Simulation summary

Task: estimate the rev-vdW-DF2 result for dissociation of adsorbed SiCH3 into adsorbed CH3 and an adsorbed Si atom on Si-terminated Mo5Si3(110) (remark: a much lower path may exist).
Answer: transition-state C–Si bond length for the bond being broken 2.22 Å, imaginary frequency of the transition state (magnitude, rigid slab) 205 1/cm, net QTAIM charge on the adsorbate in the transition state -0.11 e and E_ZPE(TS) − E_ZPE(IS) -0.05 eV

Task: estimate the r²SCAN+rVV10 result for N2H4 adsorbed on bare GaN(10-10) (coverage 1.01 per nm², intact).
Answer: shortest N_ads–Ga_surf bond distance 2.18 Å, shortest H-bond length, N-H···N, measured from the adsorbate's H to the acceptor N 1.91 Å, maximum adsorption-induced N–H bond length change 0.042 Å and maximum adsorption-induced N–N bond length change 0.039 Å

Q: What does PBEsol give for rock-salt GaN doped with 16.7 at.% Cr (cation basis) (0 GPa, Ga40Cr8N48 quasirandom supercell, single configuration) (remark: not checked against measurements; an electronic state is unsure)?
A: The a-axis lattice constant is 4.210 Å.

Task: estimate the LAK on r²SCAN geometries result for an H atom (of a hydroxyl; nearest O at 0.971 and 1.90 Å; its O has Ga at 1.99 Å (which has 5 O), In at 2.29 Å (6 O)) at interstitial H (charge -1; as a hydroxyl; nearest metals Ga at 2.4 Å, In at 2.5 Å, In at 2.6 Å, Ga at 3.1 Å and In at 3.2 Å) in a-InGaO (In:Ga = 1:1) (remark: such values missed their lab check, which had only other elements; a learned potential made the glass; metals trap two of the electrons, and in HSE06 such forms are almost never as stable as charge +1; includes a lasting rearrangement of the glass).
Answer: C_Q(²H) 0.274 MHz and EFG tensor asymmetry 0.02

Q: What does HSE06 give for a Co_C center in cubic C (space group Fd-3m) (overall spin moment 1 μB when the defect charge is 0, 2 μB when it is -1) (remark: such values missed their lab check)?
A: The photoluminescence linewidth at 0 K for recombination of a valence-band hole with the defect in charge state -1 is 0.25 eV.

Task: estimate the r²SCAN+rVV10 on rescaled PBEsol geometries result for adsorbed atomic H on the (110) surface of RuAl (space group Pm-3m) (unreconstructed, with the step along [1-11], on the vicinal (5 4 -1) surface with terraces 10.9 Å wide, one H per 10.3 Å of step) (remark: this method missed its lab check; run without spin, though a magnetic state may lie lower).
Answer: step binding energy (most stable step site vs. most stable terrace site, positive if the step is favored) -0.06 eV, step energy change Δβ per unit length (H moved from terrace to step) 6 meV/Å, log₁₀(θ_step/θ_terrace) for the most favorable step and terrace sites in the dilute Boltzmann limit at 25 °C -1.0, log₁₀(θ_step/θ_terrace) for the most favorable step and terrace sites in the dilute Boltzmann limit at 200 °C -0.6 and log₁₀(θ_step/θ_terrace) for the most favorable step and terrace sites in the dilute Boltzmann limit at 400 °C -0.4

Task: estimate the r2SCAN result for Ta substituting for Si at the coincidence interface of Si-terminated CoSi2(111) with Ta-terminated WC-type TaN(0001) (areal solute density 1/0.86 nm⁻², commensurate 7:12 surface cells, θ = 10.9°, ε(TaN) = -2.2%, -2.2%) (remark: not checked against measurements; an idealized interface, with no sites tried inside the TaN; the conductor would break within itself first).
Answer: segregation energy at the TaN fracture surface relative to substitutional solute in bulk CoSi2 (negative if favourable) 2.88 eV

Task: estimate the r2SCAN result for a potassium dopant on a titanium site in titanium mononitride (TiN) (space group Fm3̄m) (remark: not checked against measurements).
Answer: heat of solution of potassium (references: bulk K and bulk Ti) 6.87 eV

Q: What does PBEsol on rescaled r²SCAN geometries give for the bound vacancy–phosphorus pair in cubic Pt (space group Fm-3m) (equilibrium vacancies, 1 bar P2, compound formation excluded) (remark: not checked against measurements; run without spin, though r2SCAN would give the crystal moments; beyond the dilute limit, so only a formal value)?
A: The log10 of the equilibrium concentration of dissolved P in atoms per host atom at 100 °C is 12.3, the log10 of the equilibrium concentration of dissolved P in atoms per host atom at 400 °C is 5.3 and the log10 of the equilibrium concentration of dissolved P in atoms per host atom at 800 °C is 2.2.

Q: What does HSE06 give for Mg_Hf-N_O in ordered Hf0.5Zr0.5O2 (space group Pc) (polar orthorhombic phase, Hf and Zr in alternate (001) planes, charge +2, spin 1/2, on the O site with 2 Hf and 1 Zr at a mean 2.11 Å, about C1 symmetry, nucleus: Hf with 6 O at 2.06 to 2.24 Å and 1 N at 2.31 Å, 2.31 Å from the atom with the most spin) (remark: the isotropic part lacks core polarization)?
A: The hafnium-177 hyperfine interaction tensor eigenvalue closest to zero is -6.47 MHz, the intermediate-magnitude principal value of the ¹⁷⁷Hf hyperfine tensor is -8.63 MHz and the ¹⁷⁷Hf principal hyperfine coupling constant (largest in magnitude) is -9.88 MHz.

Task: estimate the LAK on r²SCAN geometries result for a Ga atom (bonded to 4 O; 3.81 Å from the defect) at an O vacancy with two H 2.7 and 4.2 Å away (charge +2; as one H on metal and a hydroxyl; the missing O was bonded to 3 Ga; the metals nearest to the vacant site are Ga at 2.0 Å, Ga at 2.1 Å, Ga at 2.4 Å, Ga at 2.8 Å and Ga at 3.4 Å) in a-GaZnO (Ga:Zn = 5:1) (remark: such values missed their lab check; a learned potential made the glass).
Answer: gallium-71 quadrupolar coupling C_Q 6.2 MHz

Task: estimate the harmonic transition-state theory on rev-vdW-DF2 result for the reaction Cu(dmap)2* → Cu(CH3N(CH3)CH2C(CH3)O)(dmap)* + H* on Al-terminated θ-CuAl2(001) precovered with 21.9 Cu per nm² (1.83 nm² cell, dmap: 1-dimethylamino-2-propoxide) (remark: this method missed its lab check on clean surfaces' barriers; the surface itself rearranges; a bond is so stretched that an adsorbate may be little more than its pieces; the layer has a lower arrangement that the search missed; the barrier may be far too high, as the path may not begin at the reactant's lowest pose; the layer rearranges into a lower form than its reference; the layer is metastable; may be too fast, as any rise to the separated fragments isn't counted).
Answer: log10(kf/s⁻¹) at 200 °C 1.9, log10(kf/s⁻¹) at 300 °C 4.0 and log10(kf/s⁻¹) at 400 °C 5.4

Q: What does LAK on r²SCAN geometries give for ZnSe (F-43m) with N replacing 3.12% of the Se atoms (6.9×10²⁰ cm⁻³) (periodically repeated neutral dopants, lattice constants fixed at the undoped r2SCAN values, no SOC) (remark: not checked against measurements)?
A: The Fermi level depth below the valence band maximum (undoped host, rigid-band approximation, same hole concentration) is 0.141 eV and the Fermi-level DOS of the undoped crystal in the rigid-band approximation (RBA) at the same hole density p is 7.4e+21 per eV per cm³.

Task: estimate the r²SCAN+rVV10 result for a parallel bilayer of MgCl2 with its upper layer shifted 7/12 of the cell's long diagonal from AbC CaB stacking (AbC AbC at 1/3, with sites lettered bottom first and anions capitalized) (remark: not checked against measurements).
Answer: ΔE relative to AbC AbC stacking 5.28 meV per unit cell and van der Waals gap (distance between facing atomic planes) 3.178 Å

Task: estimate the RPBE//rev-vdW-DF2 result for N2O(ads) → NO(ads) + N(ads) on Mo(110) at a N(CH3)2 precoverage of 4.5 nm⁻² (slab cell with a surface area of 1.12 nm²) (remark: an adsorbed state may be short-lived; it may split as it lands; the layer rearranges into a higher form than its reference, and a lower one may exist; no saddle, as the path falls straight to the products).
Answer: activation energy along the proposed path, from the adsorbed reactant 0.04 eV

Q: What does r²SCAN with HSE06 band edges give for a Pd_i center in cubic ordered Mg0.25Zn0.75Se (space group P-43m) (alloy with ordered site occupancies) (remark: a lower state may be missing)?
A: The zero-phonon line energy E_ZPL for capture of an electron by the defect with charge +1 is 1.81 eV, the dFC (electron capture, initial charge state +1) is 0.62 eV and the full width at half maximum of the emission band at 300 K for electron capture at charge +1 is 0.43 eV.